Crystal  System  Functional  Remark  Initial-state O 1s binding-energy shift (relative to its element's mean in the defect-free film) [eV]  Initial-state O 1s binding-energy shift (relative to the same atom without the defect) [eV]
amorphous phase of InGaZnO₄ (3 K/ps quench)  O atom (bonded to 1 In, 1 Ga and 1 Zn; to 2 In, 1 Ga and 1 Zn without the defect; 2.91 Å from the defect) at an O vacancy holding two H (charge 0; as two H on metals; the missing O was bonded to 1 In, 1 Ga and 1 Zn; nearest metals Zn at 2.1 Å, In at 2.1 Å, Zn at 2.7 Å, Ga at 3.0 Å and Ga at 3.1 Å)  DFT (r2SCAN)  not checked against measurements; a learned potential made the glass; with the core hole its sign may differ  -0.22  -0.61